Simulation summary

Ga/Nb-substituted BaZrO3 in the perovskite structure (1 Zr-site Ga and 1 Zr-site Nb per 8 f.u.), lowest-energy configuration found, zero stress, SG C2/m, pseudocubic a ≤ b ≤ c, single-domain, 0 K, strain held fixed by LDA (remark: the same calculation in r2SCAN+rVV10 missed its lab check) => mean static permittivity 54.2, static permittivity along a 49.7, static permittivity along b 49.7, static permittivity along c 63.4
tetragonal (P42/nmc) Hf0.5Zr0.5O2 co-doped with 6.25 at.% La and 6.25 at.% Ta (cation basis), epitaxially strained to the (001) plane of the polar phase at +2% biaxial strain, in its own lowest-energy orientation, single Hf14Zr14La2Ta2O64 SQS by r2SCAN+rVV10 (remark: this method missed its lab check; the tetragonal cell is distorted, and is tetragonal only on average) => mean static permittivity (at fixed strain) 19.8, static permittivity normal to the film (at fixed strain, with its fourfold axis in the film's plane) 21.6, lowest principal static permittivity (at fixed strain) 14.4, middle principal static permittivity (at fixed strain) 22.2, highest principal static permittivity (at fixed strain) 22.7
polar Pca2₁ Hf0.5Zr0.5O2 with anion-site C at 3.12% and charge-compensating O vacancies at 3.12% of the O sites, 0 GPa, Hf16Zr16C2O60 quasirandom supercell, single configuration by HSE06 => mean static permittivity (at fixed strain) 24.0, static permittivity along the long axis a (at fixed strain) 20.7, static permittivity along b (at fixed strain) 25.2, static permittivity along the polar axis c (at fixed strain) 26.2
Sn-substituted perovskite BaZrO3 (4 Sn on Zr sites per 8 formula units), one SQS supercell relaxed to zero stress, P2/m symmetry, apc ≤ bpc ≤ cpc, monodomain, fixed-strain response at T = 0 K by PBEsol (remark: the same calculation in r2SCAN+rVV10 missed its lab check; its symmetry isn't settled) => mean static permittivity 31.6, static permittivity along a 31.4, static permittivity along b 32.2, static permittivity along c 31.1
monoclinic (P21/c) ZrO2 with Sc on 6.25% of cation sites and Cl on 3.12% of anion sites, 0 GPa, Zr30Sc2O62Cl2 quasirandom supercell, single configuration by HSE06 => mean static permittivity (at fixed strain) 19.9, lowest principal static permittivity (at fixed strain) 16.8, middle principal static permittivity (at fixed strain) 20.9, highest principal static permittivity (at fixed strain) 22.0
Ba/Mo co-substituted Pca2₁ ZrO2 (Ba on 3.12% of cation sites, Mo on 3.12% of cation sites), 0 GPa, Zr30BaMoO64 quasirandom supercell, single configuration by HSE06 => mean static permittivity (at fixed strain) 29.2, static permittivity along the long axis a (at fixed strain) 22.2, static permittivity along b (at fixed strain) 33.2, static permittivity along the polar axis c (at fixed strain) 32.1
perovskite SrHfO3 with 4 Sn for Hf in 8 formula units, one quasi-random cell, stress-free, space group P-1, pseudocubic axes a ≤ b ≤ c, single domain at 0 K and fixed strain by LDA (remark: the same calculation in r2SCAN+rVV10 missed its lab check) => mean static permittivity 20.5, static permittivity along a 21.2, static permittivity along b 20.3, static permittivity along c 19.9
rock-salt MgO with 4 Be for Mg in 16 formula units, one quasi-random cell, (001) film clamped to the lattice of NbN, space group P1, pseudocubic axes a ≤ b, single domain at 0 K and fixed strain by LDA (remark: the same calculation in r2SCAN+rVV10 missed its lab check; the rock-salt cell is far from its ideal form; the film keeps a shear from its dopants' order; r2SCAN+rVV10 misses the rise in permittivity seen in real (Be,Mg)O films) => mean static permittivity 12.1, static permittivity normal to the film 7.87, static permittivity along a 8.96, static permittivity along c 7.87